Q: What does HISS give for an O vacancy near the interface of amorphous Al2O3 on SnO(001) (2.7 Å into the SnO from interface 1) (remark: one site in one model; one charge is only metastable; includes a wider rearrangement of the stack; the same calculation in HSE06 missed its lab check)?
A: The +1/0 trap level above the SnO valence band edge is 1.30 eV.